LDA+SOC run on Ti3WRu3Co (P4mm, #99) finished: calculated VBM–CBM gap = 0.00 eV
r2SCAN run on LiCuPb2Cl6 (R3, #146) finished: calculated VBM–CBM gap = 2.62 eV